Calculated properties

formula	space group	functional	lattice constant a [angstrom]	unit cell dimension c [angstrom]
Au2Ag3Cu3	P4mm	PBEsol	3.934	7.649
Li4Cd2PbSn	R-3m	PBE	4.805	23.57